First-principles data

According to r2SCAN+D3(BJ), selenium on the sulfur site (SeS) in tetragonal GeS2 (germanium(IV) sulfide) (space group P42/nmc, tetragonal) (substituted fraction x = 1/16) has a substitution energy of 0.32 eV.
According to PET-OMat-S (machine-learned potential), tantalum on the magnesium site (TaMg) in rock-salt magnesium selenide (substituted fraction x = 1/27) has a substitution energy of 3.39 eV.